The (110) surface of Mg2TeS in I-42d (ending in Mg over TeS) was studied in r2SCAN+rVV10, where its calculated surface bandgap Eg equals 3.11 eV.